Computed values

With PBE0-D3(BJ)//ωB97X-D3(BJ), we obtain for the reactant complex (RC) for the insertion reaction SiH(CH3)3 + SiH2 → CH3Si(CH3)2SiH3 in the gas phase (spin-zero state) (remark: not checked against measurements) an enthalpy at 298 K relative to the separated reactants of -85.6 kJ/mol.
With PBE0-D3(BJ)//ωB97X-D3(BJ), we obtain for an intermediate of the gas-phase reaction Al(CH3CH(CH3)O)(CH3)2 + Si(OCH3)(OSiH3)3 → Al(CH3O)(CH3)2 + Si(OSiH3)3(OCH(CH3)2) (singlet, with both the old and the new bonds; second reactant: a molecular model of a methoxy group; surface modeled: silica) (remark: not checked against measurements) an enthalpy at 298 K relative to the separated reactants of -114.1 kJ/mol.
With PBE0-D3(BJ)//ωB97X-D3(BJ), we obtain for an intermediate in the gas-phase exchange of ligands between MoO2F2 and Al(CH3)2Cl to give MoO2ClF and Al(CH3)2F (spin multiplicity 1, containing both the breaking and the forming bonds) (remark: not checked against measurements) an enthalpy at 298 K relative to the separated reactants of -94.8 kJ/mol.
With PW6B95-D3(BJ)//ωB97X-D3(BJ), we obtain for the reactant complex of the gas-phase reaction Si(CH3)2(N(CH3)2)2 + Si(OH)(CH3)(OSiH3)2 → Si(CH3)(OSiH3)2(OSi(CH3)2(N(CH3)2)) + HN(CH3)2 (singlet; second reactant: a molecular model of a silanol beside a methyl; surface modeled: a low-k organosilicate) (remark: not checked against measurements) an enthalpy at 298 K relative to the separated reactants of -45.7 kJ/mol.
With r²SCAN-D4//ωB97X-D3(BJ), we obtain for the reactant complex of the gas-phase abstraction Ru(C6H6)(chd) + Cl → Ru(cyclo[CH2CHCHCHCHCH])(C6H6) + HCl (doublet; chd: 1,3-cyclohexadiene) (remark: not checked against measurements) an enthalpy at 298 K relative to the separated reactants of -182.8 kJ/mol.
Calculations on the reactant complex of the gas-phase oxidative addition RhCp(CO) + CH3CH2I → Rh(C2H5)CpI(CO) (spin-zero state) with PBE0-D3(BJ)//ωB97X-D3(BJ) (remark: not checked against measurements) yield an enthalpy at 298 K relative to the separated reactants of -127.4 kJ/mol.
Calculations on the post-reaction complex for the gas-phase ligand metathesis AlCl3 + AlH(CH3)2 → AlHCl2 + Al(CH3)2Cl (spin-zero state) with PBE0-D3(BJ)//ωB97X-D3(BJ) (remark: not checked against measurements) yield an enthalpy at 298 K relative to the separated reactants of -162.3 kJ/mol.
Calculations on the reactant complex of the gas-phase ligand exchange MoO2Cl2 + Al(N(CH3)2)3 → MoO2(N(CH3)2)Cl + Al(N(CH3)2)2Cl (spin-zero state) with r²SCAN-D4//ωB97X-D3(BJ) (remark: not checked against measurements) yield an enthalpy at 298 K relative to the separated reactants of -137.7 kJ/mol.
Calculations on the reactant complex of the gas-phase abstraction Cu(iPr-amd) + Cl → Cu(CH3CH(CH2)NC(CH3)NCH(CH3)CH3) + HCl (doublet; iPr-amd: N,N'-diisopropylacetamidinate) with ωB97M-V//ωB97X-D3(BJ) (remark: not checked against measurements) yield an enthalpy at 298 K relative to the separated reactants of -323.3 kJ/mol.
With PW6B95-D3(BJ)//ωB97X-D3(BJ), we obtain for the product complex of the gas-phase ligand exchange Cu(iPr-amd) + SiH2Cl2 → CuCl + SiH2ClN(C(CH3)(NCH(CH3)2))(CH(CH3)2) (singlet; iPr-amd: N,N'-diisopropylacetamidinate) (remark: not checked against measurements) an enthalpy at 298 K relative to the separated reactants of -206.9 kJ/mol.
With PBE0-D3(BJ)//ωB97X-D3(BJ), we obtain for the product complex of the gas-phase ligand exchange B(CH3)3 + AlCl3 → BCl(CH3)2 + Al(CH3)Cl2 (singlet) (remark: not checked against measurements) an enthalpy at 298 K relative to the separated reactants of -6.1 kJ/mol.
With PW6B95-D3(BJ)//ωB97X-D3(BJ), we obtain for the reactant complex of the gas-phase reaction RuCp2 + SiH(OSiH3)3 → RuHCp + Si(OSiH3)3(cyclo[CHCHCHCHCH]) (singlet; second reactant: a molecular model of a hydride; surface modeled: silica) (remark: not checked against measurements) an enthalpy at 298 K relative to the separated reactants of 107.9 kJ/mol.